Calculated properties

At the rVV10 level, P incorporated on the S sublattice (PS) (site 2 of 4) in SnBi4S7 (space group P-3m1, No. 164) (1-in-21 replacement) (remark: doubtful) shows a net spin moment of the cell of 0.331 μB and a largest spin moment on one atom of 0.046 μB.
According to r²SCAN-L, Ni3Si (space group Pm-3m, No. 221) has a density of states within about 0.4 eV of the Fermi level of 0.642 states/eV per atom.
According to DFT (LDA), Bi incorporated on the Sc sublattice (BiSc) (14-fold site) in Sc3GeN (space group Cmcm, No. 63) (1-in-18 replacement) (remark: doubtful: it includes the strain energy of another functional's geometry) has a substitution energy of 3.04 eV.
At the HSE06+D3(BJ) level, Pb incorporated on the Sn sublattice (PbSn) (site 2 of 5) in Sn7ZnO8 (space group Amm2, No. 38) (1-in-14 replacement) shows a calculated widest gap near the Fermi level of 1.245 eV and a calculated gap between filled and empty levels of 1.245 eV.
At the hybrid DFT (HSE06) level, a neutral O vacancy defect (VO) (site 2 of 4) in Ba4Sc3O10 (space group I4/mmm, No. 139) (34-atom host supercell, chemical potentials taken from the elemental phases) (remark: doubtful: it includes the strain energy of another functional's geometry) shows a defect formation energy of -1.80 eV.
At the DFT-PBEsol level, CoNi3CuAl5 (space group P4mm) shows a density of states within about 0.4 eV of the Fermi level of 0.416 states/eV per atom, a spin polarisation near the Fermi level of 3.13 % and a largest spin moment on one atom of 0.369 μB.
At the EAM (force field) level, the (11-20) surface of Fe2CoNi (space group R3m, No. 160) (7.4 Å thick) (remark: doubtful: the cells may differ in a second way, such as a distortion that only some of them made, so their differences needn't come from the stated change) shows a surface energy of 1.92 J/m².
At the hybrid DFT (HSE06) level, the (001) surface of Ba4SiCl4 (space group C2/m) (9.7 Å film) shows a calculated smallest direct gap of 1.053 eV.